Computed values

Task: estimate the GGA-PBEsol result for a fcc Ag(311) slab (15.9 Å slab).
Answer: electronic DOS in a window of about ±0.2 eV centered on the Fermi energy 0.278 states/eV per atom